Calculated properties

HSE06 gives ilmenite-type magnesium metagermanate in R-3, #148 (temperature: 300) a lattice thermal conductivity along c at 300 K by the Boltzmann equation in HSE06 of 13.96 W/(m K).
HSE06 predicts that Ag2B2SeS3 in C2, #5 (temperature: 300) has a lattice thermal conductivity along c at 300 K by the Boltzmann equation in HSE06 of 1.94 W/(m K).
HSE06 gives MgZnPtO4 in Imma (temperature: 300) a lattice thermal conductivity along c at 300 K by the Boltzmann equation in HSE06 of 26.73 W/(m K).
HSE06+D3 predicts that ZrSeS in P3m1, #156 (temperature: 300) has a lattice thermal conductivity along c at 300 K by the Boltzmann equation in HSE06 of 4.30 W/(m K).
HSE06 predicts that scheelite-type CaMoO4 in I41/a (temperature: 300) has a lattice thermal conductivity along c at 300 K by the Boltzmann equation in HSE06 of 2.68 W/(m K). As measured, it has a thermal conductivity of 3.8 W/(m K) (tetragonal, along c, 300 K).
HSE06 predicts that SrMg2Bi2 in P-3m1, #164 (temperature: 300) has a lattice thermal conductivity along c at 300 K by the Boltzmann equation in HSE06 of 4.51 W/(m K).
HSE06 gives Na2ZnSnS4 in I-4 (temperature: 300) a lattice thermal conductivity along c at 300 K by the Boltzmann equation in HSE06 of 2.01 W/(m K).
HSE06 predicts that chalcopyrite zinc silicon arsenide in I-42d, #122 (temperature: 300) has a lattice thermal conductivity along c at 300 K by the Boltzmann equation in HSE06 of 20.70 W/(m K). As measured, it has a thermal conductivity of 0.14 W/(cm K) (300 K).
HSE06 gives LiBaSb in P63/mmc, #194 (temperature: 300) a lattice thermal conductivity along c at 300 K by the Boltzmann equation in HSE06 of 3.04 W/(m K).
HSE06+D3 predicts that CdI2-type hafnium disulphide (temperature: 300) has a lattice thermal conductivity along c at 300 K by the Boltzmann equation in HSE06 of 4.54 W/(m K).
HSE06 predicts that geikielite (magnesium metatitanate) (temperature: 300) has a lattice thermal conductivity along c at 300 K by the Boltzmann equation in HSE06 of 10.48 W/(m K). Experiment gives it a thermal conductivity of 7.53 W/(m K) (commercial dielectric ceramic grade).
HSE06 gives AgCuGa2Te2S2 in C2, #5 (temperature: 300) a lattice thermal conductivity along c at 300 K by the Boltzmann equation in HSE06 of 1.39 W/(m K).
HSE06 gives MgSb2O6 in P-31m (temperature: 300) a lattice thermal conductivity along c at 300 K by the Boltzmann equation in HSE06 of 6.74 W/(m K).
HSE06+D3 predicts that AlGeTe in R-3m (temperature: 300) has a lattice thermal conductivity along c at 300 K by the Boltzmann equation in HSE06 of 3.44 W/(m K).
HSE06 predicts that HgGa4As4Se in R3m, #160 (temperature: 300) has a lattice thermal conductivity along c at 300 K by the Boltzmann equation in HSE06 of 2.31 W/(m K).
HSE06 predicts that AgMg2AlS4 in Pmn21, #31 (temperature: 300) has a lattice thermal conductivity along c at 300 K by the Boltzmann equation in HSE06 of 3.14 W/(m K).